PET-MAD-S 1.6+D3(BJ) (machine-learned potential) predicts that RuAsP (Pmn21, orthorhombic) (-0.75% axial strain in the [001] direction) has a lowest ω_opt(Γ) (< 0 if imaginary) of 127.8 1/cm.

PBE gives AuVO2 (R-3m, rhombohedral) a ΔEf of -1.57 eV per atom.

MACE-MPA-0 (machine-learned potential) predicts that TiVO4 (Cmmm, orthorhombic) has an average volume per atom of 10.6 A^3/atom.

PBEsol gives ordered Ge2.5Si0.5N4 (F-43m, cubic) a harmonic mean of the directional hole effective masses of 0.688 m₀.

PBEsol predicts that Fe5B2P (I4/mcm, tetragonal) (biaxially strained by +4.5% in the (001) plane, cell otherwise fixed) (remark: doubtful) has an E(ε) − E(0) of 51.55 meV atom⁻¹.

PBE predicts that Sc4InAlN6 (C2/m, monoclinic) (ε = +2% along [001], all other strain components zero) has an average nearest-neighbor distance of 2.210 Å, a minimum first-shell distance around Sc of 2.190 Å and a distance from scandium to the furthest atom in its first coordination sphere of 2.357 Å.

AM05 gives ordered NaTa0.5Nb0.5O3 (R3, rhombohedral) (under biaxial strain of -0.75% in the (0001) plane) (remark: doubtful) a harmonic mean of the directional hole effective masses of 2.401 m₀.

PET-OMat-S (machine-learned potential) predicts that HfZr2N3 (P-3m1, trigonal) has a ΔEf of -1.82 eV per atom.

PBE+D2 gives AsScSeTe2 (R3m) a theoretical electronic band gap of 0.23 eV.

PBE gives PbAl2HfO6 (Imm2, orthorhombic) (under biaxial strain of -3% in the (010) plane) an average volume per atom of 10.6 A^3/atom.

HSE06@PBE predicts that vacancy-ordered double perovskite Cs2SnI6 (-2% axial strain in the [111] direction) has a theoretical electronic band gap of 0.92 eV.

SevenNet-0 (machine-learned potential) gives ordered ZnIn0.5Al1.5O4 (Cm, monoclinic) (under biaxial strain of -3% in the (010) plane) an average volume per atom of 10.5 A^3/atom.

PET-OMAD-S (machine-learned potential) gives LaYS3 (P3m1) a ΔEf of -2.00 eV per atom.

PBE predicts that CdI2-type PtSe2 (P = 1 GPa) has an average DOS within approximately ±0.2 eV of the Fermi level of 0.244 states/eV per atom.

PBEsol predicts that ScCu3Se3 (R-3, rhombohedral) (under biaxial strain of +1.5% in the (0001) plane) has an average volume per atom of 18.2 A^3/atom.

PBE0@PBE gives a sheet of MoTe2 an EA of 3.02 eV.

PBE predicts that LiTe2O6 (Fd-3m, cubic) has an average DOS within approximately ±0.4 eV of the Fermi level of 0.080 states/eV per atom.

PBE+SOC gives Ni2In3 (P-3m1) (at 8 GPa) a theoretical electronic band gap of 0.00 eV.

AM05 gives antiperovskite Ca3PbO (Pm-3m) (-1% uniaxial strain along [110]) an E(ε) − E(0) of 0.788 meV atom⁻¹ and a uniaxial tensile stress (negative in compression) of -1.158 GPa.

SevenNet-0+D3(BJ) (machine-learned potential) gives MgMnTe2 (P-4m2) an average volume per atom of 31.8 A^3/atom.

r2SCAN gives Pb3Ti2SnO9 (Cm, monoclinic) a lattice parameter along the a axis of 9.984 Å, a b of 5.628 Å, a unit-cell parameter c of 6.944 Å, a ρ of 8.345 g/cm3, an average nearest-neighbor distance of 2.032 Å and a conventional unit cell angle β of 91.27 deg.

PBE gives Li4CaCdGe2 (R-3m, rhombohedral) (biaxially strained by +2% in the (0001) plane, cell otherwise fixed) an average nearest-neighbor distance of 2.776 Å, a minimum first-shell distance around Li of 2.652 Å and a distance from lithium to the furthest atom in its first coordination sphere of 3.302 Å.

PW91 gives ordered LiTa0.5Nb0.5O3 (C2/c, monoclinic) (remark: doubtful) an electron effective mass of 3.27 m₀.

PBEsol gives LiLaMo2O8 (I-4, tetragonal) (remark: doubtful) a harmonic mean of the directional hole effective masses of 2.140 m₀.